Calculated properties

r²SCAN gives LaCoBN (P4/nmm, no. 129) a reflectance (450 nm) of 39 %, a reflectance (550 nm) of 46 %, a reflectance (633 nm) of 44 % and a reflectance (650 nm) of 44 %.